{"formula": "low-density a-InGaZnO₄ (ρ = 5.24 g/cm³)", "case": "In atom (bonded to 5 O at 2.01 to 2.28 Å), undefected host, quenched structure no. 4", "xc": "LAK on r2SCAN geometries", "remark": "such values missed their lab check, which had only other elements; a learned potential made the glass; the sign means little, as η is near 1", "quadrupole coupling C_Q of ¹¹⁵In [MHz]": -240}